Q: What does rev-vdW-DF2 give for tetragonal CsRbAgSbI6 [P4mm] (remark: doubtful: it includes the strain energy of another functional's geometry)?
A: The energy of mixing from Cs2AgSbI6 and Rb2AgSbI6 in the P4/mmm structure is -0.354 meV/atom.